DFT results

interstitial H atom close to the interface of amorphous SiO2 with single-layer MoS2, depth 0.4 Å in 1L-MoS2 (from interface 2), 1 O neighbours at q = +1, 1 S neighbours at q = -1 | HSE06+D3(BJ) (remark: one site in one model; a metastable level; includes a wider rearrangement of the stack; this method missed its lab check) | transition level above valence band of monolayer MoS2 (+1/0): 1.98 eV | transition level below conduction band of monolayer MoS2 (+1/0): 0.14 eV | transition level above valence band of amorphous SiO2 (+1/0): 4.76 eV | transition level below conduction band of amorphous SiO2 (+1/0): 2.72 eV
Mo on Al's site near the interface of amorphous Al2O3 on monolayer MoS2, 2.9 Å into the amorphous Al2O3 from interface 1, at a site bonded to 4 O | TASK (remark: one site in one model; not converged with the cell's size; the same calculation in HSE06 missed its lab check) | transition level above valence band of monolayer MoS2 (+2/+1): 1.40 eV